Computed values

compound & theory & remark & electronic dielectric constant & static relative permittivity \\
\hline
amorphous Ge37S50Se13 & r2SCAN+rVV10 & a learned potential made the glass & 5.68 & 9.33 \\
LaHfAlON glass (23.4 at.% La, 10.4 at.% Hf, 9.5 at.% Al, 29.5 at.% O and 27.2 at.% N) & r2SCAN+rVV10 & a learned potential made the glass & 5.37 & 26.3 \\